Compound & Space group & Functional & Remark & ΔE_f [eV atom⁻¹] & expt. \\
\hline
Mn3Ru3In2C2 & Pmmm & PBE & not the ground state; doubtful: it includes the strain energy of another functional's geometry & 0.0 & - \\
InAgO & Cmme & PBE & - & -0.3 & - \\
YAlO3 & R-3c & PBEsol & - & -3.4 & YAlO3 (perovskite, Pnma): formation enthalpy = -1813.4 kJ/mol (298 K) \\
RuNb3O8 & R-3 & vdW-DF2 & - & -2.5 & - \\
SrPbZr2O6 & P4/mmm & r2SCAN & - & -3.2 & - \\
Rb2FeZnF6 & R3m & PBE+U & - & -2.8 & - \\
Tb9V3RePd & Pm & PBE & - & 0.0 & - \\
MgZnO2 & P4mm & rev-vdW-DF2 & - & -1.8 & - \\
Nb3VO8 & C222 & PBEsol & - & -2.6 & - \\
Sn2GeGa5 & P3m1 & MS2 & doubtful: it includes the strain energy of another functional's geometry & 0.1 & - \\
MoCrC2 & P-3m1 & r2SCAN & - & 0.1 & - \\
Ta3Ni8Al & R3m & PBEsol & - & -0.3 & - \\
GaB3N2P2 & P-6m2 & LDA & - & 0.0 & - \\
Ca2Cl3Br & P3m1 & PBE+D3(BJ) & - & -2.5 & - \\
V2PBr & Amm2 & LDA & doubtful: it includes the strain energy of another functional's geometry & -0.4 & - \\
YInSnMoS8 & I-4m2 & PBEsol & - & -0.6 & - \\